DFT results

Ti3Mo5 [P4/mmm], +2.4% biaxial strain in the (110) plane | HSE06 | volume per atom 15.8 Å^3/atom